{"compound": "F on O's site in amorphous In-Ga-Zn oxide (In:Ga:Zn = 5:1:3)", "system": "at an O site originally bonded to Ga at 1.88 Å, In at 2.16 Å, In at 2.18 Å, In at 2.23 Å", "method": "r2SCAN meta-GGA", "remark": "a learned potential made the glass; not checked against measurements; one site in one model", "Fermi level, counted upwards from the conduction band minimum, at which the ion takes two electrons and parts into a neutral O vacancy and a distant ion (charge +1) [eV]": 1.23}
{"compound": "substitutional F on the O site in amorphous Ga-Zn-O (Ga:Zn = 1:5)", "system": "at the oxygen site bound to gallium at 1.80 and 1.82 Å and to zinc at 1.96 Å before defect formation", "method": "HSE06 hybrid DFT", "remark": "a learned potential made the glass; not checked against measurements; one site in one model; includes a lasting rearrangement of the glass", "Fermi level, counted upwards from the conduction band minimum, at which the ion takes two electrons and parts into a neutral O vacancy and a distant ion (charge +1) [eV]": 0.39}